DFT results

scandium bismuth sulfide Sc3BiS6 [P2_1/m], (010) surface, 3.8 Å thick film by HSE06 hybrid DFT => surface formation energy 0.34 J/m2
CsH [P63/mmc], (10-10) surface, 18.6 Å film by DFT-LDA => surface formation energy 0.25 J/m2
IrRhNi2Al4 [P4/mmm], (110) surface, 8.3 Å film by PET-OMat-S (machine-learned potential) => surface formation energy 1.62 J/m2
intermetallic ScAuCuGa (110) [F-43m], 6.7 Å thick film by PET-OMAD-S (machine-learned potential) => surface formation energy 1.25 J/m2
intermetallic TiPd7 (100) [I4/mmm], 9.7 Å thick film by r2SCAN meta-GGA => surface formation energy 1.86 J/m2
AlB2P2As (100) [C2], 10.3 Å thick film by PET-MAD-S 1.6 (machine-learned potential) => surface formation energy 1.28 J/m2
intermetallic FeIrCo4 (110) [Pmmm], 6.2 Å thick film by r2SCAN meta-GGA (remark: not the ground state; doubtful: it includes the strain energy of another functional's geometry) => surface formation energy 2.15 J/m2
Hf3Cu [P4/mmm], (110) surface, 6.6 Å film by rev-vdW-DF2 (remark: doubtful: it includes the strain energy of another functional's geometry) => surface formation energy 2.02 J/m2